Computed values

| Compound | Symmetry | System | Functional | Remark | Result |
|---|---|---|---|---|---|
| AlAg$_4$Sc$_5$ | P4/mmm | - | DFT-PBEsol | without LO-TO splitting | highest optical phonon frequency at Γ 276 cm^-1 |
| CuSrSe$_2$ | Cmcm | - | MACE-MPA-0 (machine-learned potential) | - | heat of formation -1.0 eV/atom |
| Sn$_2$PdCu$_3$Ag$_2$ | Pm | - | DFT-PBEsol | - | heat of formation -0.1 eV/atom |
| AlGaSc$_2$N$_4$ | Cm | - | PET-OMAD-S+D3(BJ) (machine-learned potential) | - | frequency of the lowest Γ-point optical mode (negative values denote imaginary frequencies) 152.7 cm^-1 |
| BaGeAs2O8 | C2/m | +1.6% biaxial strain in the (001) plane | LAK | - | energy at which optical absorption first reaches 10 per micrometre 5.055 eV; optical reflectance for 589 nm light 8.313 %; index of refraction at 589 nm 1.810; optical constant k at λ = 589 nm 0.000; index of refraction at 193 nm 2.054; optical constant k at λ = 193 nm 0.420 |
| Zr$_2$Se$_3$ | R$\bar{3}$ | - | PET-MAD-S 1.6 (machine-learned potential) | - | stiffness matrix element C44 51.24 GPa; Poisson's ratio (Voigt–Reuss–Hill average) 0.239; polycrystalline longitudinal sound velocity 4.536 km s⁻¹; polycrystalline shear wave velocity 2.655 km s⁻¹; Debye temperature from elastic constants 304.2 K |
| AlMn$_3$Nb$_2$ | Cmmm | - | PET-OMat-S (machine-learned potential) | - | bulk modulus K 161 GPa |
| AuCs$_3$Ge$_4$ | Pmmn | uniaxial [010] strain of -1.5% | DFT-PBEsol | - | energy relative to the unstrained structure 0.545 meV/atom; uniaxial stress (tension positive) -0.321 GPa |
| GaZnLa | P6$_3$/mmc | - | DFT-HSE06 | - | DOS within ~0.2 eV of E$_F$ 0.340 states/eV per atom |
| chromium titanium aluminium carbide | P6$_3$/mmc | - | DFT-r2SCAN | - | net spin moment 0.5 μ_B/atom |
| Al$_6$NbTa | P4/mmm | - | DFT-HSE06 | - | DOS within ~0.4 eV of E$_F$ 0.116 states/eV per atom |
| InCr$_2$Hf | P4/mmm | - | DFT-PBEsol | not the ground state | Hill-averaged shear modulus G$_H$ 59.93 GPa; E$_{VRH}$ 154.6 GPa; stiffness matrix element C11 185.4 GPa; stiffness matrix element C12 72.84 GPa; stiffness matrix element C13 103.3 GPa; stiffness matrix element C33 174.5 GPa |
| Cd$_4$Au$_3$ | I4/mmm | - | DFT-PBEsol | - | frequency of the lowest Γ-point optical mode (negative values denote imaginary frequencies) 42.14 cm^-1 |
| AgPt$_2$ | I4/mmm | - | rSCAN | - | DOS within ~0.4 eV of E$_F$ 0.997 states/eV per atom |
| SnIn$_2$Te | I$\bar{4}$2d | - | DFT-PBEsol | without LO-TO splitting | highest optical phonon frequency at Γ 191 cm^-1 |
| ZnAg$_4$Sc$_5$ | P4/mmm | - | MACE-MPA-0 (machine-learned potential) | - | bulk modulus K 70 GPa |
| ReMo$_3$S$_6$Te$_2$ | Imm2 | +1.5% equibiaxial strain in (010), other strain components zero | r2SCAN+D3(BJ) | - | DOS within ~0.4 eV of E$_F$ 0.323 states/eV per atom; energy relative to the unstrained structure 5.394 meV/atom; mean in-plane normal stress in the tension-positive convention 2.978 GPa |
| CuAuPtSc | Pmmm | +2.25% equibiaxial strain in (001), other strain components zero | DFT-r2SCAN | - | DOS within ~0.2 eV of E$_F$ 0.647 states/eV per atom; average band velocity magnitude at E$_F$ 4.170 10⁵ m/s; energy relative to the unstrained structure 15.48 meV/atom; mean in-plane normal stress in the tension-positive convention 6.834 GPa |
| Zr$_3$CdO | Cmcm | - | DFT-PBEsol | - | frequency of the lowest Γ-point optical mode (negative values denote imaginary frequencies) 82.97 cm^-1 |
| PbCa$_2$Cl$_6$ | P$\bar{3}$1m | - | HSE06+D3 | - | density 3.094 g/cm3; mean nearest-neighbor separation 2.773 angstrom; lattice constant a 7.261 angstrom; length of lattice vector c 5.878 angstrom; average nearest-neighbor distance at the 3-coordinate Cl site 2.804 angstrom |
| Zn$_6$NbY$_5$ | Immm | - | PET-MAD-S 1.6 (machine-learned potential) | - | bulk modulus K 70 GPa |
| VZnHgGa | Amm2 | - | PBEsol+DMFT | - | maximum dynamically screened moment of a d shell in the paramagnetic state 1.136 μB; largest unscreened (instantaneous) d-shell local moment 2.311 μB; mass enhancement factor 2.031 |
| Re$_2$Mo$_2$S$_5$TeSe$_2$ | Pm | uniaxial [100] strain of +1% | DFT-r2SCAN | - | DOS within ~0.4 eV of E$_F$ 0.414 states/eV per atom |
| YFeB | P4/nmm | +2% biaxial strain in the (001) plane | PBEsol+SOC | - | computed energy gap 0.0 eV |
| barium hexafluoroiridate(IV) | R$\bar{3}$m | uniaxial [11$\bar{2}$0] strain of +1.5% | SevenNet-0 (machine-learned potential) | - | energy relative to the unstrained structure 0.278 meV/atom; uniaxial stress (tension positive) 0.370 GPa |
| CuKPS$_4$ | I$\bar{4}$ | - | WC | doubtful: the run may have ended in a false, metastable or unconverged electronic or spin state | computed energy gap 0.0 eV |
| TiN | P-6m2 | - | DFT-HSE06 | - | net spin moment 0.5 μ_B/atom |
| Sr2AsBr | #166 | fixed Sr2AsCl cell | DFT-PBEsol | - | Debye temperature from elastic constants 236.3 K |
| MoAg$_2$MgSe$_4$ | I$\bar{4}$ | - | r2SCAN+D3(BJ) | not the ground state | heat of formation -0.4 eV/atom |
| KAlSiO4 | I-4 | -0.5% biaxial strain in the (001) plane | mBJ | - | computed E$_g$^dir 7.888 eV |
| Cr$_7$Ge | Pm$\bar{3}$ | +2% equibiaxial strain in (111), other strain components zero | DFT-r2SCAN | - | computed energy gap 0.0 eV |
| C6H8P2 | P21/c | - | r2SCAN+D3(BJ) | doubtful: the cell isn't fully relaxed | computed E$_g$^dir 1.433 eV |